Computed values

glassy SiZnSnWOx (Si:Zn:Sn:W = 30:30:20:20); r2SCAN with HSE06's shift (remark: a learned potential made the glass); calculated Eg (Tauc) 4.15 eV; refractive index at 633 nm 1.815
glassy ZrTiNbOx (Zr:Ti:Nb = 54:30:16); r2SCAN with HSE06's shift (remark: a learned potential made the glass); calculated Eg (Tauc) 4.26 eV; refractive index at 633 nm 2.259